Computed values

Formula & Case & Method & Remark & Adsorption energy (negative if bound) [eV] \\
\hline
NH$_{3}$ on amorphous SiO$_{2}$ with 4.1 OH/nm² & adsorbed as the whole molecule, 0.69 per square nanometre & RPBE-D3//r2SCAN+rVV10 & the same calculation in r2SCAN+rVV10 missed its lab check; one small patch, and a learned potential made the glass; the surface is metastable, as it has a lower form & -0.86 \\